First-principles data

formula  space group  theory  average distance from Po to its 3 nearest neighbors [Å]  average distance from Te to its 3 nearest neighbors [Å]
Ga₂ZnPo₃Te  Cm  DFT-PBEsol  2.735  2.654